At the r2SCAN+rVV10 level, rhombohedral ytterbium(III) bromide (YbBr₃) (R3̄) shows an electron effective mass of 9.80 electron masses. At the r²SCAN level, RbCl2F7 (P-1) shows an electron effective mass of 2.00 electron masses. At the r2SCAN+rVV10 level, monoclinic RaPb₅S₆ (C2/m) shows an electron effective mass of 0.26 electron masses. At the r2SCAN+rVV10 level, triclinic C₃₂H₃₄N₂O₂S₂ (P1̄) shows an electron effective mass of 3.00 electron masses. At the r2SCAN+rVV10 level, C34H24N6O10Zn2 (P-1) shows an electron effective mass of 10.00 electron masses. At the r²SCAN level, β-gallium oxyhydroxide shows an electron effective mass of 0.32 electron masses. According to r2SCAN+rVV10, monoclinic CdGa₂Br₆ (C2/c) has an electron effective mass of 1.70 electron masses. According to r2SCAN+rVV10, Fr2PdI2Cl4 (I4/mmm) has an electron effective mass of 0.23 electron masses. According to r2SCAN+rVV10, triclinic C₇H₁₁NO₅ (P1̄) has an electron effective mass of 8.50 electron masses. At the r²SCAN level, cubic potassium cadmium fluoride shows an electron effective mass of 0.48 electron masses. According to r²SCAN, monoclinic Hg₂Mo₅O₁₆ (P2/c) has an electron effective mass of 3.60 electron masses. According to r2SCAN+rVV10, orthorhombic InAsSe₃ (Cmc2₁) has an electron effective mass of 0.26 electron masses. At the r2SCAN+U level, Mn3Fe2V(PO4)6 (P1) shows an electron effective mass of 1.40 electron masses. According to r2SCAN+rVV10, C10H9N3O3 (P-1) has an electron effective mass of 3.70 electron masses. At the r2SCAN+rVV10 level, rhombohedral RbLi₂InBr₆ (R3̄) shows an electron effective mass of 0.94 electron masses. According to r2SCAN+rVV10, rhombohedral AgSbSeS (R3m) has an electron effective mass of 1.50 electron masses.